phenol adsorbed on amorphous SiO2 with 4.1 OH per nm², coverage 0.69 per nm², intact | r2SCAN+rVV10 (remark: one small patch, and a learned potential made the glass; the surface is metastable, as it has a lower form) | deformation energy of the surface: 0.09 eV | deformation energy of the adsorbate: 0.02 eV | interaction energy of the deformed adsorbate and surface: -1.23 eV | nonlocal dispersion term of the adsorption energy: -0.46 eV
NH2 at the mono-H-terminated Si(110) surface, one H per topmost Si, coverage 0.80 per nm², intact | r2SCAN+rVV10 (remark: at best metastable, as a reacted form is lower in r2SCAN+rVV10; a bond of the surface opens) | deformation energy of the surface: 2.19 eV | deformation energy of the adsorbate: 0.02 eV | interaction energy of the deformed adsorbate and surface: -3.60 eV | nonlocal dispersion term of the adsorption energy: -0.12 eV | zero-point energy change on adsorption: 0.20 eV | highest harmonic wavenumber of the adsorbate: 3494 cm-1
NO adsorbed on fluorinated α-Al2O3(0001), with 15.3 bridging F per nm², coverage 0.73 per nm², intact | r2SCAN+rVV10 | deformation energy of the surface: 0.00 eV | deformation energy of the adsorbate: 0.00 eV | interaction energy of the deformed adsorbate and surface: -0.12 eV | nonlocal dispersion term of the adsorption energy: -0.08 eV | zero-point energy change on adsorption: 0.02 eV | highest harmonic wavenumber of the adsorbate: 1955 cm-1